Simulation summary

## α-magnesium hydride
PET-OMAD-S (machine-learned potential) results
bulk modulus: 53 GPa
expt.: bulk modulus 45 GPa (TiO2 type)

## Li₂TeSeO₆F₂ (Cm, #8)
rVV10 results
bulk modulus: 20 GPa

## La₂MnCoSi₆ (Amm2, #38)
HSE06 results
bulk modulus: 119 GPa

## fluorite-type PtSn2 (Fm-3m)
r2SCAN results
bulk modulus: 107 GPa

## In₄P₂NSb (Pmm2, #25)
PBEsol results
bulk modulus: 66 GPa

## Ag4TiTe4 (I-42m)
HISS+SOC results
bulk modulus: 36 GPa

## RbLi₂F₃ (Immm, #71)
AM05 results
remark: doubtful: it relaxed to a cell whose proportions differ from the given one's by over 8%
bulk modulus: 43 GPa

## RbLiMgSe2 (I-4m2)
PBEsol results
bulk modulus: 26 GPa

## Ba₂Ga₂O₅ (C2/m, #12)
SevenNet-l3i5 (machine-learned potential) results
bulk modulus: 86 GPa

## orthorhombic CoSe2 (Pnnm)
PBEsol results
bulk modulus: 128 GPa

## Zn₂GeSiN₄ (I4̄2m, #121)
PET-OMat-S (machine-learned potential) results
bulk modulus: 179 GPa

## NaCaCoH₆ (F4̄3m, #216)
PET-OMat-S+D3(BJ) (machine-learned potential) results
bulk modulus: 45 GPa

## In₄AlAsBi₄ (R3m, #160)
PBEsol results
bulk modulus: 39 GPa

## Sc₂GaN₃ (Immm, #71)
PET-OMAD-S (machine-learned potential) results
bulk modulus: 208 GPa

## SnPbGe₂ (Pmc2₁, #26)
MACE-MPA-0 (machine-learned potential) results
bulk modulus: 39 GPa

## Cd₄Al₂AsPN₈ (Pm, #6)
PET-OMat-S (machine-learned potential) results
bulk modulus: 144 GPa

## Hg₇S₂Se₂Te₃ (R3m, #160)
PBEsol results
bulk modulus: 48 GPa

## KIrS2 (R3m)
PBEsol+SOC results
bulk modulus: 76 GPa

## CdZn₂STe₂ (I4̄m2, #119)
PBEsol results
bulk modulus: 53 GPa

## Li₂AgPO₄ (I4̄2m, #121)
PET-MAD-S 1.6 (machine-learned potential) results
bulk modulus: 74 GPa

## Cr₂Sn₃Ge (Amm2, #38)
PET-OMat-S (machine-learned potential) results
bulk modulus: 125 GPa

## Ba2MgCu (R3m)
MACE-MPA-0 (machine-learned potential) results
bulk modulus: 10 GPa

## AgCu₂Al (I4̄m2, #119)
PBEsol results
bulk modulus: 140 GPa

## ScTi₂N (Cmmm, #65)
PET-MAD-S 1.6 (machine-learned potential) results
bulk modulus: 117 GPa

## YNiCu (P6̄m2, #187)
r2SCAN results
bulk modulus: 98 GPa

## SrCaSi (F4̄3m, #216)
PET-OMat-S (machine-learned potential) results
bulk modulus: 32 GPa

## InGa4PSb4 (I-4)
PET-MAD-S 1.6 (machine-learned potential) results
bulk modulus: 50 GPa

## Ag2B (P-3m1)
HSE06 results
bulk modulus: 107 GPa

## NbMoCN (R3m, #160)
HSE06 results
bulk modulus: 314 GPa

## Pb4Zn2Se5Te (P-3m1)
PBEsol results
bulk modulus: 58 GPa

## HfSeH₂ (R3m, #160)
PBEsol results
bulk modulus: 115 GPa

## HfTaTi₂N₄ (I4/mmm, #139)
PBEsol results
bulk modulus: 309 GPa